First-principles data

Ir₂SnZr (space group P6₃/mmc, hexagonal) | r2SCAN | average interband ε₂ between 800 and 2500 nm: 25
Hf3TaC4 (space group Cmmm) | r2SCAN | shear modulus: 216 GPa | elastic modulus: 511 GPa | ν: 0.18 | density: 13.1 g/cm³ | bulk modulus: 270 GPa | universal anisotropy index A^U: 0.02
TlAsClF3 (space group P-1) | r2SCAN | hole effective mass along a direction 7° from [101̄]: 2.3 m_0 | hole effective mass along a direction 33° from [11̄0]: 4.8 m_0 | effective hole mass at 13 degrees from the direction perpendicular to the a–c plane: 6.0 m_0
HfRh₈Sb₂ (space group Immm, orthorhombic) | r2SCAN | first-neighbor distance r(Rh–Sb): 2.65 angstrom | shortest Rh–Rh distance: 2.70 angstrom | first-neighbor distance r(Hf–Rh): 2.74 angstrom
Sr₂Ga₂F₁₀·H₂O (space group Cmce, orthorhombic) | r2SCAN | electron effective mass along the a axis: 0.53 m_0 | effective mass of electrons along the crystallographic c axis: 0.62 m_0 | electron effective mass along b: 0.66 m_0
F₉Hg₃Rb (space group P6/mmm, hexagonal) | r2SCAN | worst-axis ρ0λ: 35.0 ×10⁻¹⁶ Ω m²
filled beta-cristobalite-type CsN₂Ta | r2SCAN | electron DOS effective mass: 0.77 m_0 | NC (300 K): 1.7e+19 per cm³ | energy separation between the two lowest conduction bands: 0.00 eV | valence-band hole effective mass: 0.58 m_0 | density-of-states mass md* for holes: 4.3 m_0 | hole effective density of states (Nv) at 300 K: 2.3e+20 per cm³
RbK3Ag2As2 (space group Pm) | r2SCAN+rVV10 | energy spacing of the two uppermost valence bands: 0.23 eV
PdPtSb₄ (space group P2₁/c, monoclinic) | HSE06 | calculated band gap with SOC: 0.00 eV
Ba₄BiOSb (space group Cmcm, orthorhombic) | r2SCAN+rVV10 | first-neighbor distance r(Ba–O): 2.64 angstrom | first-neighbor distance r(Ba–Sb): 3.47 angstrom | first-neighbor distance r(Ba–Bi): 3.60 angstrom
Sc3Rh3Ge2Si (space group P-62m) | r2SCAN | scandium 3d density of states at the Fermi energy per eV per scandium atom: 0.33 | rhodium 4d density of states at the Fermi energy per eV per rhodium atom: 0.40 | germanium 4s density of states at the Fermi energy per eV per germanium atom: 0.022 | germanium 4p density of states at the Fermi energy per eV per germanium atom: 0.14 | silicon 3p density of states at the Fermi energy per eV per silicon atom: 0.25
SbP2 (space group C2/m) | r2SCAN+rVV10 | CIELAB lightness L*: 66 | a* (CIELAB colour): 3 | CIELAB b*: -1 | C* value in CIELAB color space: 4